First-principles data

DFT-PBEsol predicts that monoclinic Au2Al2SSe3 (C2) (remark: doubtful) has a directional harmonic mean hole mass ⟨1/m_h*⟩⁻¹ of 0.896 m₀.
DFT-r2SCAN gives monoclinic MgHfO3 (C2/m) (remark: doubtful) a directional harmonic mean hole mass ⟨1/m_h*⟩⁻¹ of 2.211 m₀.
r²SCAN+rVV10 gives trigonal ordered Ga0.625In0.375P (P3m1) a directional harmonic mean hole mass ⟨1/m_h*⟩⁻¹ of 0.313 m₀.
DFT-r2SCAN predicts that NaCaP (P4/nmm) (remark: doubtful) has a directional harmonic mean hole mass ⟨1/m_h*⟩⁻¹ of 0.465 m₀.
DFT-r2SCAN predicts that rhombohedral NiSnO3 (R3c) (remark: not the ground state; doubtful) has a directional harmonic mean hole mass ⟨1/m_h*⟩⁻¹ of 1.835 m₀.
HSE06+D3(BJ) gives triclinic Al4TeSe3At4 (P1) (remark: doubtful) a directional harmonic mean hole mass ⟨1/m_h*⟩⁻¹ of 0.508 m₀.
r²SCAN+D4 gives LuLiSSe (R-3m) a directional harmonic mean hole mass ⟨1/m_h*⟩⁻¹ of 0.580 m₀.
DFT-PBEsol predicts that trigonal CsKZrF6 (P312) (remark: doubtful) has a directional harmonic mean hole mass ⟨1/m_h*⟩⁻¹ of 3.397 m₀.
r²SCAN+D3(BJ)-ATM gives monoclinic CsRb3Au2Bi2 (Pm) (remark: doubtful) a directional harmonic mean hole mass ⟨1/m_h*⟩⁻¹ of 1.522 m₀.
r²SCAN+rVV10 gives NbOI2 (C2/m) (remark: doubtful) a directional harmonic mean hole mass ⟨1/m_h*⟩⁻¹ of 1.411 m₀.
r²SCAN+D3(BJ) predicts that tetragonal Fr2AsOCl5 (I4mm) (remark: doubtful) has a directional harmonic mean hole mass ⟨1/m_h*⟩⁻¹ of 9.061 m₀.
SG4 gives trigonal InGa4AlP6 (P3m1) a directional harmonic mean hole mass ⟨1/m_h*⟩⁻¹ of 0.296 m₀.
optB88-vdW predicts that hexagonal FrZnI3 (P6_3/mmc) (remark: doubtful) has a directional harmonic mean hole mass ⟨1/m_h*⟩⁻¹ of 0.929 m₀.
TM predicts that monoclinic AgPbAlTe3 (Cm) has a directional harmonic mean hole mass ⟨1/m_h*⟩⁻¹ of 0.545 m₀.
DFT-PBEsol predicts that BaSn2Te3 (C2/c) has a directional harmonic mean hole mass ⟨1/m_h*⟩⁻¹ of 0.597 m₀.
GFN1-xTB (tight binding) gives tetragonal BeAg2Br4 (I-42m) a directional harmonic mean hole mass ⟨1/m_h*⟩⁻¹ of 1.647 m₀, a shear modulus (VRH average) of 4.16 GPa, an isotropic Young's modulus in the Voigt–Reuss–Hill (VRH) scheme of 11.59 GPa, a C11 of 19.04 GPa, a C12 of 14.54 GPa and a C13 of 18.56 GPa.
DFT-PBEsol gives Ba4Se3SI4 (C2) a directional harmonic mean hole mass ⟨1/m_h*⟩⁻¹ of 0.995 m₀, a shear modulus (VRH average) of 9.14 GPa, an isotropic Young's modulus in the Voigt–Reuss–Hill (VRH) scheme of 24.07 GPa, a highest zone-center phonon frequency of the computed cell of 381.5 1/cm, a formation energy referenced to the C2/m phases of BaSI and BaSeI of 4.669 meV per atom and a polycrystalline Poisson's ratio ν (Hill average) of 0.317.
DFT (LDA) gives tetragonal ScGaAl2N4 (P-42m) a directional harmonic mean hole mass ⟨1/m_h*⟩⁻¹ of 2.762 m₀.
r²SCAN+rVV10 gives orthorhombic Sn3MgO4 (Amm2) a directional harmonic mean hole mass ⟨1/m_h*⟩⁻¹ of 0.770 m₀.
DFT-PBEsol gives cubic Sr2MnSO6 (Fm-3m) (remark: not the ground state; doubtful) a directional harmonic mean hole mass ⟨1/m_h*⟩⁻¹ of 0.899 m₀.
DFT-PBEsol gives monoclinic In4Al4P3As5 (Cm) a directional harmonic mean hole mass ⟨1/m_h*⟩⁻¹ of 0.172 m₀, a shear modulus (VRH average) of 34.18 GPa, an isotropic Young's modulus in the Voigt–Reuss–Hill (VRH) scheme of 87.87 GPa, a polycrystalline Poisson's ratio ν (Hill average) of 0.285 and an empirical Vickers hardness estimate of 5.161 GPa.
DFT-r2SCAN predicts that rhombohedral LiLuTe2 (R-3m) has a directional harmonic mean hole mass ⟨1/m_h*⟩⁻¹ of 0.343 m₀.
r²SCAN+D3(BJ) gives cubic SrCaAlTaO6 (F-43m) (remark: doubtful) a directional harmonic mean hole mass ⟨1/m_h*⟩⁻¹ of 1.144 m₀.
DFT-HSE06 predicts that monoclinic Cd2Hg2SeS3 (C2) has a directional harmonic mean hole mass ⟨1/m_h*⟩⁻¹ of 0.232 m₀ and a formation energy referenced to the I-42d phases of CdHgSe2 and CdHgS2 of 3.262 meV per atom.
BLYP gives orthorhombic BaLaNaS3 (Cmcm) a directional harmonic mean hole mass ⟨1/m_h*⟩⁻¹ of 1.151 m₀.
DFT-PBEsol predicts that NaCd2GaO4 (I-42m) has a directional harmonic mean hole mass ⟨1/m_h*⟩⁻¹ of 0.579 m₀, a shear modulus (VRH average) of 21.04 GPa, an isotropic Young's modulus in the Voigt–Reuss–Hill (VRH) scheme of 58.17 GPa, a C11 of 132.7 GPa and a C12 of 78.56 GPa.
DFT-PBEsol gives tetragonal Lu3ScS4F4 (I4mm) a directional harmonic mean hole mass ⟨1/m_h*⟩⁻¹ of 0.467 m₀, a shear modulus (VRH average) of 62.69 GPa, an isotropic Young's modulus in the Voigt–Reuss–Hill (VRH) scheme of 160.5 GPa, a highest zone-center phonon frequency of the computed cell of 401.3 1/cm, a formation energy referenced to the P4/nmm phases of ScSF and LuSF of 9.054 meV per atom and a polycrystalline Poisson's ratio ν (Hill average) of 0.280.
mBEEF predicts that monoclinic Ba2HgS2Br2 (C2/m) (remark: doubtful) has a directional harmonic mean hole mass ⟨1/m_h*⟩⁻¹ of 1.827 m₀.
r²SCAN+D3(BJ)-ATM predicts that Cs2MoF5 (P4/mmm) (remark: not the ground state; doubtful) has a directional harmonic mean hole mass ⟨1/m_h*⟩⁻¹ of 2.852 m₀.
mBJ predicts that monoclinic LuAgS2 (C2) has a directional harmonic mean hole mass ⟨1/m_h*⟩⁻¹ of 0.754 m₀.
DFT-r2SCAN predicts that triclinic ordered Si1.75Ge1.25P4 (P1) has a directional harmonic mean hole mass ⟨1/m_h*⟩⁻¹ of 1.698 m₀, a highest zone-center phonon frequency of the computed cell of 520.8 1/cm and a formation energy referenced to the P31c phases of Si3P4 and Ge3P4 of 2.374 meV per atom.
rSCAN gives Cd3ZnS2Te2 (Pmm2) a directional harmonic mean hole mass ⟨1/m_h*⟩⁻¹ of 0.262 m₀.